DFT results

Formula  Symmetry  Case  Theory  Resistivity times mean free path, ρλ (in the basal plane) [10⁻¹⁶ Ω m²]  Resistivity times mean free path, ρλ (along c) [10⁻¹⁶ Ω m²]
YB<sub>2</sub>  P6/mmm  at the lattice parameters of MgB<sub>2</sub>  DFT (PBE)  7.190  8.985